Computed values

compound	system	functional	remark	result
vacancy-compensated Y-doped Pca2₁ ZrO2, Y on 6.25% of cation sites and vacancies on 1.56% of O sites	uniform switching through the tetragonal structure, (111) film, ε_biax = -3%, one quasirandom Zr30Y2O63 cell	DFT (PBEsol)	not checked against measurements	ΔEsw (switching barrier) 17.4 meV per formula unit; energy of the polarization-reversed state with respect to the starting state, for a fixed dopant arrangement 13.3 meV per formula unit; Psp (half the switching charge along c) 49.9 μC/cm2
wz-Zn0.67Mg0.33O with 2.08% of the O sites vacant and no compensating defects	0 GPa, one Zn32Mg16O47 quasirandom supercell, lowest of the unconstrained ferroelectric switching paths found, 48 formula units	DFT (PBEsol)	not checked against measurements; its saddle is one of uniform reversal	ΔEsw (switching barrier) 58.8 meV per formula unit
polar orthorhombic (Pca21) ZrO2 with Al on 3.12% of the cation sites, Y on 3.12% of the cation sites and compensating vacancies on 1.56% of the O sites	stress-free, one quasi-random Zr30AlYO63 cell, lowest unconstrained path found for polarization reversal in 32 formula units	DFT (PBEsol)	not checked against measurements	ΔEsw (switching barrier) 15.9 meV per formula unit
Y-doped wurtzite Ga0.75Sc0.25N with Y on 16.7% of cation sites	fully relaxed, one Ga28Sc12Y8N48 SQS, uniform switching through the layered hexagonal (P6_3/mmc) structure	r2SCAN+rVV10	not checked against measurements	ΔEsw (switching barrier) 164.7 meV per formula unit; energy of the polarization-reversed state with respect to the starting state, for a fixed dopant arrangement -3.3 meV per formula unit
wurtzite AlN with Ca on 8.33% of the cation sites and Si on 8.33% of the cation sites	(0001) film at -1% biaxial strain, one quasi-random Al40Ca4Si4N48 cell, uniform polarization reversal through the layered hexagonal structure	HSE06 on r2SCAN+rVV10 geometries	not checked against measurements	ΔEsw (switching barrier) 543.0 meV per formula unit
wurtzite GaN with Zn on 25% of the cation sites and Si on 25% of the cation sites	stress-free, one quasi-random Ga24Zn12Si12N48 cell, uniform polarization reversal through the layered hexagonal structure	r2SCAN+rVV10	not checked against measurements	ΔEsw (switching barrier) 495.5 meV per formula unit; energy of the polarization-reversed state with respect to the starting state, for a fixed dopant arrangement 11.3 meV per formula unit; Psp (half the switching charge along c) 138.7 μC/cm2
wurtzite Al0.75Sc0.25N with Y on 16.7% of the cation sites	(0001) film at -1% biaxial strain, one quasi-random Al28Sc12Y8N48 cell, uniform polarization reversal through the layered hexagonal structure	r2SCAN meta-GGA	not checked against measurements	ΔEsw (switching barrier) 304.4 meV per formula unit; energy of the polarization-reversed state with respect to the starting state, for a fixed dopant arrangement -2.8 meV per formula unit
polar orthorhombic (Pca21) HfO2 with Zr on 25% of the cation sites, with the dopants filling adjacent cation planes in turn, normal to the polar phase's b axis	stress-free, Hf24Zr8O64 cell, uniform polarization reversal with oxygen crossing the cation planes, through Pbcm	r2SCAN meta-GGA	not checked against measurements	ΔEsw (switching barrier) 172.1 meV per formula unit; energy of the polarization-reversed state with respect to the starting state, for a fixed dopant arrangement -0.1 meV per formula unit; Psp (half the switching charge along c) 68.8 μC/cm2
Lu-doped wurtzite AlN with Lu on 16.7% of cation sites	0 GPa, one Al40Lu8N48 quasirandom supercell, lowest of the unconstrained ferroelectric switching paths found, 48 formula units	DFT-LDA	not checked against measurements	ΔEsw (switching barrier) 76.9 meV per formula unit
wurtzite Al0.67Sc0.33N alloyed with Ti at 2.08% of the metal sites and C at 2.08% of the non-metal sites	fully relaxed, one Al31Sc16TiCN47 SQS, uniform switching through the layered hexagonal (P6_3/mmc) structure	r2SCAN+rVV10	not checked against measurements	ΔEsw (switching barrier) 75.8 meV per formula unit; energy of the polarization-reversed state with respect to the starting state, for a fixed dopant arrangement 1.9 meV per formula unit; Psp (half the switching charge along c) 108.1 μC/cm2
polar Pca2₁ HfO2 with cation-site fractions of 12.5% Ga and 12.5% Nb	zero pressure, single Hf24Ga4Nb4O64 SQS realization, uniform (no nucleation or domain walls) switching through the tetragonal phase	r2SCAN+rVV10	not checked against measurements; the tetragonal structure is distorted	ΔEsw (switching barrier) 20.0 meV per formula unit; energy of the polarization-reversed state with respect to the starting state, for a fixed dopant arrangement -6.6 meV per formula unit; Psp (half the switching charge along c) 39.7 μC/cm2
In-doped wurtzite Al0.75Sc0.25N with In on 8.33% of cation sites	0 GPa, one Al32Sc12In4N48 quasirandom supercell, lowest of the unconstrained ferroelectric switching paths found, 48 formula units	DFT (PBEsol)	not checked against measurements	ΔEsw (switching barrier) 72.8 meV per formula unit
wurtzite GaN with Lu on 4.17% of the cation sites	stress-free, one quasi-random Ga46Lu2N48 cell, uniform polarization reversal through the layered hexagonal structure	r2SCAN meta-GGA	not checked against measurements	ΔEsw (switching barrier) 460.6 meV per formula unit; energy of the polarization-reversed state with respect to the starting state, for a fixed dopant arrangement 0.0 meV per formula unit; Psp (half the switching charge along c) 131.1 μC/cm2
polar orthorhombic (Pca21) Hf0.5Zr0.5O2 with Pb on 3.12% of the cation sites and compensating vacancies on 1.56% of the O sites	stress-free, one quasi-random Zr16Hf15PbO63 cell, uniform polarization reversal through the tetragonal structure	r2SCAN+rVV10	not checked against measurements	ΔEsw (switching barrier) 62.9 meV per formula unit; energy of the polarization-reversed state with respect to the starting state, for a fixed dopant arrangement 42.8 meV per formula unit; Psp (half the switching charge along c) 48.4 μC/cm2
polar orthorhombic (Pca21) HfO2 with Ce on 25% of the cation sites	stress-free, one quasi-random Hf24Ce8O64 cell, lowest unconstrained path found for polarization reversal in 32 formula units	r2SCAN meta-GGA	not checked against measurements	ΔEsw (switching barrier) 20.7 meV per formula unit
polar orthorhombic (Pca2_1) ZrO2, La on 3.12% of cation sites, Ga on 3.12% of cation sites, compensating O vacancies on 1.56% of O sites	zero stress, single Zr30LaGaO63 SQS, homogeneous polarization switching via Pbcm, O ions crossing the cation planes	r2SCAN+rVV10	not checked against measurements	ΔEsw (switching barrier) 120.0 meV per formula unit; energy of the polarization-reversed state with respect to the starting state, for a fixed dopant arrangement -1.1 meV per formula unit; Psp (half the switching charge along c) 66.1 μC/cm2
polar orthorhombic (Pca21) HfO2 with Bi on 12.5% of the cation sites and compensating vacancies on 3.12% of the O sites	stress-free, one quasi-random Hf28Bi4O62 cell, uniform polarization reversal through the tetragonal structure	r2SCAN+rVV10	not checked against measurements	ΔEsw (switching barrier) 70.6 meV per formula unit; energy of the polarization-reversed state with respect to the starting state, for a fixed dopant arrangement 35.5 meV per formula unit; Psp (half the switching charge along c) 40.6 μC/cm2
Y-doped wurtzite Al0.67Sc0.33N with Y on 8.33% of cation sites	(0001) layer under equibiaxial strain of +3%, one Al28Sc16Y4N48 special quasi-random cell, domain-wall-free polarity inversion through the h-BN-like layered structure	r2SCAN meta-GGA	not checked against measurements	ΔEsw (switching barrier) 86.1 meV per formula unit; energy of the polarization-reversed state with respect to the starting state, for a fixed dopant arrangement 2.7 meV per formula unit
vacancy-compensated Y-doped Pca2₁ Hf0.5Zr0.5O2, Y on 6.25% of cation sites and vacancies on 1.56% of O sites	(111) film, +2% biaxial strain, Hf15Zr15Y2O63 SQS cell, homogeneous polarization switching via Pbcm with O crossing the cation planes	r2SCAN meta-GGA	not checked against measurements	ΔEsw (switching barrier) 169.9 meV per formula unit; energy of the polarization-reversed state with respect to the starting state, for a fixed dopant arrangement -2.7 meV per formula unit; Psp (half the switching charge along c) 71.5 μC/cm2
polar orthorhombic ZrO2 containing Ge on 6.25% of cation sites and uncompensated V_O on 3.12% of O sites	zero stress, single Zr30Ge2O62 SQS, homogeneous polarization switching via Pbcm, O ions crossing the cation planes	r2SCAN+rVV10	not checked against measurements	ΔEsw (switching barrier) 123.1 meV per formula unit; energy of the polarization-reversed state with respect to the starting state, for a fixed dopant arrangement -1.4 meV per formula unit; Psp (half the switching charge along c) 71.7 μC/cm2
vacancy-compensated Be-doped Pca2₁ HfO2, Be on 3.12% of cation sites and vacancies on 1.56% of O sites	zero pressure, single Hf31BeO63 SQS realization, uniform (no nucleation or domain walls) switching through the tetragonal phase	HSE06 on r2SCAN+rVV10 geometries	not checked against measurements; the tetragonal structure is distorted	ΔEsw (switching barrier) 51.6 meV per formula unit
vacancy-compensated Ba-doped Pca2₁ HfO2, Ba on 3.12% of cation sites and vacancies on 1.56% of O sites	uniform switching through the tetragonal structure, (001) film, ε_biax = -2%, one quasirandom Hf31BaO63 cell	r2SCAN meta-GGA	not checked against measurements; the tetragonal structure is distorted	ΔEsw (switching barrier) 98.2 meV per formula unit; energy of the polarization-reversed state with respect to the starting state, for a fixed dopant arrangement 59.8 meV per formula unit; Psp (half the switching charge along c) 52.3 μC/cm2
vacancy-compensated Gd-doped Pca2₁ Hf0.5Zr0.5O2, Gd on 6.25% of cation sites and vacancies on 1.56% of O sites	uniform switching through the tetragonal structure, (111) film, ε_biax = 0%, one quasirandom Hf15Zr15Gd2O63 cell	r2SCAN meta-GGA	not checked against measurements	ΔEsw (switching barrier) 51.6 meV per formula unit; energy of the polarization-reversed state with respect to the starting state, for a fixed dopant arrangement 21.6 meV per formula unit; Psp (half the switching charge along c) 47.0 μC/cm2
Mg-Mo co-doped wurtzite AlN with 12.5% Mg and 4.17% Mo on the cation sites	fully relaxed, one Al40Mg6Mo2N48 SQS, uniform switching through the layered hexagonal (P6_3/mmc) structure	HSE06 on r2SCAN+rVV10 geometries	not checked against measurements	ΔEsw (switching barrier) 136.6 meV per formula unit
polar orthorhombic (Pca2_1) HfO2, Y on 6.25% of cation sites, Ce on 3.12% of cation sites, compensating O vacancies on 1.56% of O sites	0 GPa, one Hf29Y2CeO63 quasirandom supercell, lowest of the unconstrained ferroelectric switching paths found, 32 formula units	HSE06 on r2SCAN+rVV10 geometries	not checked against measurements; the saddle is unconfirmed; may be too low	ΔEsw (switching barrier) 46.2 meV per formula unit
In-doped wurtzite AlN with In on 8.33% of cation sites	(0001) film, biaxial strain ε = +2%, one Al44In4N48 quasirandom cell, lowest-lying unconstrained +P to −P path found, 48 f.u.	DFT-LDA	not checked against measurements	ΔEsw (switching barrier) 86.2 meV per formula unit
wurtzite Ga0.75Sc0.25N with Gd on 12.5% of the cation sites	stress-free, one quasi-random Ga30Sc12Gd6N48 cell, lowest unconstrained path found for polarization reversal in 48 formula units	DFT (PBEsol)	not checked against measurements	ΔEsw (switching barrier) 63.7 meV per formula unit
Y-doped wurtzite AlN with Y on 41.7% of cation sites	0 GPa, one Al28Y20N48 quasirandom supercell, lowest of the unconstrained ferroelectric switching paths found, 48 formula units	r2SCAN+rVV10	not checked against measurements	ΔEsw (switching barrier) 32.9 meV per formula unit
polar Pca2₁ Hf0.5Zr0.5O2 with cation-site fractions of 12.5% Lu and 12.5% Ta	zero pressure, single Hf12Zr12Lu4Ta4O64 SQS realization, uniform (no nucleation or domain walls) switching through the tetragonal phase	HSE06 on r2SCAN+rVV10 geometries	not checked against measurements	ΔEsw (switching barrier) 47.4 meV per formula unit
polar orthorhombic (Pca21) Hf0.5Zr0.5O2 with Bi on 18.8% of the cation sites and compensating vacancies on 4.69% of the O sites	stress-free, one quasi-random Hf13Zr13Bi6O61 cell, uniform polarization reversal with oxygen crossing the cation planes, through Pbcm	r2SCAN meta-GGA	not checked against measurements	ΔEsw (switching barrier) 131.9 meV per formula unit; energy of the polarization-reversed state with respect to the starting state, for a fixed dopant arrangement 13.2 meV per formula unit; Psp (half the switching charge along c) 61.8 μC/cm2
Nd-doped wurtzite AlN with Nd on 16.7% of cation sites	0 GPa, one Al40Nd8N48 quasirandom supercell, lowest of the unconstrained ferroelectric switching paths found, 48 formula units	r2SCAN meta-GGA	not checked against measurements; the saddle is unconfirmed	ΔEsw (switching barrier) 56.9 meV per formula unit
Gd-doped wurtzite GaN with Gd on 8.33% of cation sites	0 GPa, one Ga44Gd4N48 quasirandom supercell, lowest of the unconstrained ferroelectric switching paths found, 48 formula units	DFT-LDA	not checked against measurements	ΔEsw (switching barrier) 100.9 meV per formula unit